Simulation summary

- cristobalite-type boron phosphate, pressurized to 4 GPa: DFT (PBEsol) computed smallest direct gap 7.953 eV
- wurtzite GeC [P63mc], +2% biaxial strain in the (0001) plane, other dimensions held: GW (G₀W₀@PBE) computed smallest direct gap 3.248 eV